Computed values

Formula & Symmetry & System & Functional & Remark & Average electron effective mass [m_0] & experimental value \\
\hline
W$_4$S$_5$Se$_3$ & Pm & (001) plane strained biaxially by -1% & r2SCAN & doubtful & 0.45 & - \\
Mo4SeTe7 & P3m1 & - & rev-vdW-DF2 & doubtful & 0.56 & - \\
cuprous iodide & P3m1 & (0001) plane strained biaxially by -1% & GLLB-SC & - & 0.23 & unstrained CuI (F-43m): electron mass = 0.3 m_e (from emission band temperature shift, exciton-electron collision emission) \\
PdZnO$_2$ & Pmna & - & PBE & - & 0.51 & - \\
cubic CsSnBr3 & Pm-3m & +1% biaxial strain in the (110) plane, other dimensions held & r2SCAN & doubtful: the result may have an error that comes from the set-up or the analysis & 0.15 & - \\
GaBiO$_3$ & I4/mcm & in the LuGaO$_3$ lattice & PBEsol & - & 0.23 & - \\
MoTiNa$_2$O$_6$ & R3 & (0001) plane strained biaxially by +3% & LDA & - & 0.90 & - \\
R-niobia & C2/m & uniaxial strain ε = +2% along [100] & PBE & - & 0.56 & Nb2O5 (α): electron mass = 4 m_e (oxygen-deficient, n-type, Seebeck effect) \\
SnSiO$_4$ & Cc & uniaxial strain ε = +2.4% along [010] & LAK & - & 0.50 & - \\
Pb3MgSnS5 & I4mm & on the lattice of Pb3CdSnS5 & PBEsol & - & 0.22 & - \\
Sr2ZrSnO6 & P4/mbm & - & PBE & - & 0.37 & - \\
ZnGeO$_2$ & P4mm & - & rev-vdW-DF2 & - & 0.88 & - \\
PbMgO$_2$ & P4mm & - & rev-vdW-DF2 & - & 0.65 & - \\
β-silicon nitride & - & (10-10) plane strained biaxially by -1% & PW91 & - & 0.50 & Si3N4 (amorphous): electron mass = 0.5 m_e (film, approximate value) \\
InB$_2$N$_3$ & C2/m & - & r2SCAN+rVV10 & doubtful: the cells may differ in a second way, such as a distortion that only some of them made, so their differences needn't come from the stated change & 0.36 & - \\
Hf$_2$LaKO$_6$ & Pmm2 & - & PBE & doubtful & 0.79 & - \\